Calculated properties

face-centered cubic Pt
functional: vdW-DF-cx
spin moment of Pt: 0.00 μB